DFT results

Calculations on Ti on Mo's site in MoSi2 in I4/mmm (rich limits set by the pure elements or spontaneous vacancies, ignoring other compounds) with optB86b-vdW on r²SCAN geometries (remark: not checked against measurements; may not be converged with the cell's size) yield a dissolution energy of Ti from bulk Ti (Mo-rich) of 0.23 eV and a dissolution energy of Ti from bulk Ti (Si-rich) of -1.15 eV. Calculations on a nickel substitutional on nitrogen in TiN in Fm-3m (Δμ_i ≤ 0 and vacancy E_f ≥ 0 as the only bounds on the rich limits, no limits from other compounds) with PBEsol on r²SCAN geometries (remark: not checked against measurements) yield a dissolution energy of Ni from bulk Ni (Ti-rich) of 2.61 eV and a dissolution energy of Ni from bulk Ni (N-rich) of 5.14 eV. Calculations on an interstitial Li atom in amorphous hydrogenated silicon carbonitride, a-SiCN:H, containing 21 at.% H (charge state 0, averaged over the lowest-energy site in each cell) with PBEsol on r²SCAN geometries (remark: not checked against measurements; the glass is a bond-switching model; charge or spin leaves the guest in some cells; the guest binds to a flaw of the glass in some cells; the glass settled further in some cells) yield a dissolution energy relative to bulk Li of -1.03 eV and a dissolution energy with respect to a free Li atom of -2.71 eV. Calculations on interstitial tungsten in TiB2 in P6/mmm with RPBE on r²SCAN geometries (remark: not checked against measurements; may not be converged with the cell's size; it pushes an atom of Ti off its site) yield a dissolution energy of W, referenced to bulk W of 12.75 eV. Calculations on an Ag atom inserted into amorphous Ta40W35Si25 (inserted into the largest voids, then relaxed, average over sites) with PBEsol on r²SCAN geometries (remark: not checked against measurements; a learned potential made the glass; the glass settled further at some sites) yield a dissolution energy relative to bulk Ag of 1.68 eV. With r²SCAN+rVV10, we obtain for one Ne atom in hydrogenated amorphous silicon carbonitride (SiCN:H) with 39% H (modelled as Si36N22C28H54) (at one cell's lowest site, centred 2.72 Å from the nearest atom of the undisturbed glass, closest contact Ne to H 2.73 Å) (remark: not checked against measurements; the glass is a bond-switching model) a solution energy E_sol (gas-phase reference, negative = bound) of -0.12 eV and a vibrational zero-point contribution to the solution energy E_sol of 0.01 eV. With HSE06 on r²SCAN geometries, we obtain for an extra Mo atom in organosilicate glass (SiCOH) with one methyl group to each Si (charge +2, Fermi level at mid-gap, mean over cells' lowest sites) (remark: not checked against measurements; the glass is a bond-switching model) a dissolution energy with respect to a free Mo atom of 0.10 eV. With r2SCAN meta-GGA, we obtain for the bound vacancy–hydrogen pair in Pd in Fm-3m (H coordinated by 3 Pd, vacancy formation energy included, H referenced to gas-phase H2) (remark: not checked against measurements; run without spin, though r2SCAN would give the crystal moments) a solution energy without ZPE correction of 0.86 eV and a dissolution energy including zero-point vibrational energy of 0.89 eV. With rev-vdW-DF2 on r²SCAN+rVV10 geometries, we obtain for one H2O molecule in non-crystalline SiOₓ of composition x = 1.5 (Si44O66 cell) (most favorable site in one cell, center to nearest glass atom 2.78 Å before insertion, shortest contact after insertion 2.02 Å for H–O) (remark: not checked against measurements; the glass is a bond-switching model) a solution energy E_sol (gas-phase reference, negative = bound) of -0.53 eV. With PBEsol on r²SCAN geometries, we obtain for an Ru atom inserted into amorphous W2C (inserted into the largest voids, then relaxed, average over sites) (remark: not checked against measurements; a learned potential made the glass; the glass settled further at some sites) a dissolution energy relative to bulk Ru of 0.48 eV. With PBEsol on r²SCAN geometries, we obtain for a tungsten substitutional on molybdenum in Mo2C in Pbcn (Δμ_i ≤ 0 and vacancy E_f ≥ 0 as the only bounds on the rich limits, no limits from other compounds) (remark: not checked against measurements) a dissolution energy of W from bulk W (Mo-rich) of 0.11 eV and a dissolution energy of W from bulk W (C-rich) of -0.19 eV. With r²SCAN+rVV10 on r²SCAN geometries, we obtain for an interstitial Ru in 42% H a-SiC:H (+2 charge state, Fermi level at the middle of the gap, averaged over supercells using the most stable site in each) (remark: not checked against measurements; the glass is a bond-switching model) a dissolution energy relative to bulk Ru of 4.10 eV and a dissolution energy with respect to a free Ru atom of -2.57 eV. Calculations on an Hf atom inserted into amorphous Ti37Al27C36 (inserted into the largest voids, then relaxed, average over sites) with PBEsol on r²SCAN geometries (remark: not checked against measurements; a learned potential made the glass) yield a dissolution energy relative to bulk Hf of -0.43 eV. With r2SCAN meta-GGA, we obtain for Ge on Sc's site in Al3Sc in Pm-3m (rich limits set by the pure elements or spontaneous vacancies, ignoring other compounds) (remark: not checked against measurements) a dissolution energy of Ge from bulk Ge (Al-rich) of 1.56 eV and a dissolution energy of Ge from bulk Ge (Sc-rich) of 3.53 eV. Calculations on an Cu atom inserted into amorphous MgSiO3 (-1 charge state, Fermi level at the middle of the gap, averaged over supercells using the most stable site in each) with HSE06 on r²SCAN geometries (remark: not checked against measurements; a learned potential made the glass) yield a dissolution energy with respect to a free Cu atom of 0.44 eV. With PBEsol on rescaled r²SCAN geometries, we obtain for the bound vacancy–chlorine pair in Ta in Im-3m (Cl coordinated by 5 Ta, vacancy formation energy included, Cl referenced to gas-phase Cl2) (remark: not checked against measurements) a solution energy without ZPE correction of 1.45 eV and an E_sol incl. r2SCAN ZPE of 1.47 eV. With HSE06 on r²SCAN geometries, we obtain for an La atom inserted into amorphous Si3N4 (charge state 0, averaged over the lowest-energy site in each cell) (remark: not checked against measurements; a learned potential made the glass; the guest binds to a flaw of the glass in some cells; charge or spin leaves the guest in some cells) a dissolution energy with respect to a free La atom of -5.03 eV. With RPBE on r²SCAN geometries, we obtain for a rhodium substitutional on aluminum in AlNi in Pm-3m (Δμ_i ≤ 0 and vacancy E_f ≥ 0 as the only bounds on the rich limits, no limits from other compounds) (remark: not checked against measurements) a dissolution energy of Rh from bulk Rh (Ni-rich) of -0.16 eV and a dissolution energy of Rh from bulk Rh (Al-rich) of 0.88 eV. Calculations on a silver substitutional on titanium in Ti2CN in I41/amd (ordered alloy) with r2SCAN meta-GGA (remark: not checked against measurements) yield a solution energy of Ag relative to bulk Ag and bulk Ti of 7.34 eV. With r2SCAN meta-GGA, we obtain for an interstitial Ga atom in amorphous hydrogenated silicon carbonitride, a-SiCN:H, containing 39 at.% H (+2 charge state, Fermi level at the middle of the gap, averaged over supercells using the most stable site in each) (remark: not checked against measurements; the glass is a bond-switching model; charge or spin leaves the guest in some cells) a dissolution energy relative to bulk Ga of 4.00 eV and a dissolution energy with respect to a free Ga atom of 1.16 eV. With PBE0-D3(BJ) on r²SCAN+rVV10 geometries, we obtain for one HCl molecule in hydrogenated amorphous silicon, with 10% H (modelled as H12Si108) (at one cell's lowest site, centred 2.2 Å from the nearest atom of the undisturbed glass, closest contact H to H 2.34 Å) (remark: not checked against measurements; a learned potential made the glass; for the intact gas, which may also react with the glass) a solution energy E_sol (gas-phase reference, negative = bound) of -0.06 eV. Calculations on one excess Bi atom in organosilicate low-k dielectric (SiCOH) with 1/4 of bridges as CH2 (+1 charge state, Fermi level at the middle of the gap, averaged over supercells using the most stable site in each) with r²SCAN+rVV10 on r²SCAN geometries (remark: not checked against measurements; the glass is a bond-switching model) yield a dissolution energy relative to bulk Bi of 2.86 eV and a dissolution energy with respect to a free Bi atom of 0.32 eV. With PBEsol on r²SCAN geometries, we obtain for a ruthenium substitutional on molybdenum in MoC in P-6m2 (Δμ_i ≤ 0 and vacancy E_f ≥ 0 as the only bounds on the rich limits, no limits from other compounds) (remark: not checked against measurements) a dissolution energy of Ru from bulk Ru (Mo-rich) of 0.93 eV and a dissolution energy of Ru from bulk Ru (C-rich) of 0.48 eV. Calculations on interstitial Cu in Mo2N in I41/amd with RPBE on r²SCAN geometries (remark: not checked against measurements; the host's order may not be its lowest; the perfect host can distort, which makes this less sure; the ideal crystal is unstable in this method; a lower, rearranged form of the interstitial may be missing) yield a dissolution energy of Cu, referenced to bulk Cu of 2.76 eV. Calculations on one CO2 molecule in a-SiOCN (11 at.% H, Si40O40N18C10H14 supercell) (most favorable site in one cell, center to nearest glass atom 2.66 Å before insertion, shortest contact after insertion 2.09 Å for O–H) with r²SCAN+rVV10 (remark: not checked against measurements; the glass is a bond-switching model; for the intact gas, which may also react with the glass) yield a solution energy E_sol (gas-phase reference, negative = bound) of -0.50 eV and a vibrational zero-point contribution to the solution energy E_sol of 0.03 eV. Calculations on one CO2 molecule in porous OSG low-k dielectric (SiCOH) with Si:CH3 = 3:2 (represented by Si27C18O45H54) (most favorable site in one cell, center to nearest glass atom 2.5 Å before insertion, shortest contact after insertion 2.78 Å for C–H) with r²SCAN+rVV10 (remark: not checked against measurements; the glass is a bond-switching model) yield a solution energy E_sol (gas-phase reference, negative = bound) of -0.38 eV and a vibrational zero-point contribution to the solution energy E_sol of 0.02 eV. Calculations on an extra Al atom in borophosphosilicate glass with three B and two P to 14 Si (charge +3, Fermi level at mid-gap, mean over cells' lowest sites) with r2SCAN meta-GGA (remark: not checked against measurements; the glass is a bond-switching model) yield a dissolution energy relative to bulk Al of 2.64 eV and a dissolution energy with respect to a free Al atom of -0.95 eV. Calculations on one Ne atom in fluorosilicate glass (SiOF) with 7% F (modelled as Si36F8O68) (at one cell's lowest site, centred 3.03 Å from the nearest atom of the undisturbed glass, closest contact Ne to F 3.03 Å) with r²SCAN on r²SCAN+rVV10 geometries (remark: not checked against measurements; the glass is a bond-switching model) yield a solution energy E_sol (gas-phase reference, negative = bound) of -0.06 eV. Calculations on interstitial cobalt in Ta2C in P-3m1 with RPBE on r²SCAN geometries (remark: not checked against measurements) yield a dissolution energy of Co, referenced to bulk Co of 3.85 eV. Calculations on one CO molecule in Si4O5N2 in non-crystalline form (lowest-energy interstitial site of one cell, centre 3.12 Å from the nearest pristine host atom, shortest nonbonded contact O···O 2.99 Å) with rev-vdW-DF2 on r²SCAN+rVV10 geometries (remark: not checked against measurements; a learned potential made the glass; for the intact gas, which may also react with the glass) yield a solution energy E_sol (gas-phase reference, negative = bound) of -0.30 eV. With r²SCAN on r²SCAN+rVV10 geometries, we obtain for one HF molecule in a-SiC:H (42 at.% H, Si40C44H60) (lowest-energy interstitial site of one cell, centre 2.49 Å from the nearest pristine host atom, shortest nonbonded contact H···H 1.59 Å) (remark: not checked against measurements; the glass is a bond-switching model) a solution energy E_sol (gas-phase reference, negative = bound) of -0.30 eV. Calculations on one Kr atom in Si2N2O in non-crystalline form (most favorable site in one cell, center to nearest glass atom 2.68 Å before insertion, shortest contact after insertion 2.81 Å for Kr–N) with rev-vdW-DF2 on r²SCAN+rVV10 geometries (remark: not checked against measurements; a learned potential made the glass; bonds of the glass change; counted from a lower form of the glass) yield a solution energy E_sol (gas-phase reference, negative = bound) of 0.67 eV.